- U3TiSb5 (space group P6_3/mcm): r²SCAN+rVV10 N(EF) with SOC 0.68 per eV per atom
- Nb2MoIr (space group P4/mmm): r2SCAN N(EF) with SOC 0.72 per eV per atom
- Nb3AuN (space group Cmcm): r2SCAN N(EF) with SOC 0.62 per eV per atom
- Pt6CuSb (space group P4/mmm): r2SCAN N(EF) with SOC 0.73 per eV per atom
- Hf2Rh2Al (space group Immm): r2SCAN N(EF) with SOC 0.68 per eV per atom, spin-orbit-corrected cohesive energy E_coh 6.08 eV per atom
- Y4PtSe3 (space group I4/mmm): r2SCAN N(EF) with SOC 0.74 per eV per atom
- Zr2AuZn (space group I4/mmm): r2SCAN N(EF) with SOC 0.70 per eV per atom
- Sc3Ir4Zn (space group R-3m): r2SCAN N(EF) with SOC 0.35 per eV per atom, spin-orbit-corrected cohesive energy E_coh 5.76 eV per atom